crystal, space group, case, method, result
TiZrMn₄Se₈, P-1, -, MS-PBEl, DOS within ~0.4 eV of E_F 0.309 states/eV per atom; spin polarisation of the electronic states near the Fermi level 73.02 %; maximum atom-resolved spin moment 4.327 Bohr magnetons
NbTa₂O₆, P4₂/mnm, "Nb-site Sc, site fraction 1/4", r2SCAN, DOS within ~0.4 eV of E_F 0.314 states/eV per atom